Calculated properties

DFT-LDA predicts that scandium gallium fluoride (Sc2GaF9) in P-3m1 has an incompressibility of 118 GPa.
SevenNet-l3i5 (machine-learned potential) predicts that AgCd2GaO4 in I-42m has an incompressibility of 97 GPa.
r²SCAN predicts that Co3AgCu2 intermetallic in Pm has an incompressibility of 159 GPa.
GGA-PBEsol gives Ni4S in P-421c an incompressibility of 205 GPa.
DFT-LDA gives AlGaTeSe4 in I-4 an incompressibility of 29 GPa.
SevenNet-l3i5 (machine-learned potential) gives MnFe2Co9 in P4/mmm an incompressibility of 220 GPa.
DFT-LDA gives cesium magnesium iron hydride (Cs2MgFeH6) in P-3m1 an incompressibility of 25 GPa.
PET-OMat-S (machine-learned potential) gives strontium iridium cobalt boride (SrIrCoB2) in I-4m2 an incompressibility of 100 GPa.
PET-OMat-S (machine-learned potential) gives Pt2CuIn intermetallic in I4/mmm an incompressibility of 168 GPa.
GGA-PBEsol predicts that Al3PAs2 in C2/m has an incompressibility of 95 GPa.
MACE-MPA-0 (machine-learned potential) predicts that Mn4CuAl5 intermetallic in P4/mmm has an incompressibility of 134 GPa.
HSE gives BaSrLa2CoTe2O12 in R3 an incompressibility of 108 GPa.
GGA-PBEsol gives tantalum tungsten carbide (Ta2W3C5) in P-6m2 an incompressibility of 364 GPa.
SevenNet-l3i5 (machine-learned potential) predicts that calcium zirconium nickel antimonide (CaZrNi2Sb2) in R3m has an incompressibility of 86 GPa.
r²SCAN predicts that wurtzite zinc oxide has an incompressibility of 150 GPa. Experiment gives ZnO (P63mc) a bulk modulus of 139.4 GPa (zincite, polycrystal, 298 K, adiabatic, 99% dense, ultrasonic interferometry).
GGA-PBEsol predicts that GaAlB2N4 in P3m1 has an incompressibility of 252 GPa.